According to r2SCAN meta-GGA, GaInZnSeS3 [P1] has an absolute value of the nuclear quadrupole coupling constant of indium of 29.4 MHz, a highest In NQR frequency of 4.60 MHz, a Vzz(Ga) of 0.79 ×10²¹ V/m², a Ga quadrupolar asymmetry parameter ηQ of 0.25, an absolute value of the nuclear quadrupole coupling constant of gallium of 3.26 MHz and a highest Ga NQR frequency of 1.65 MHz.

At the r2SCAN meta-GGA level, TaBaF7 [P21/m] shows an absolute value of the nuclear quadrupole coupling constant of tantalum of 631 MHz and a highest Ta NQR frequency of 134 MHz.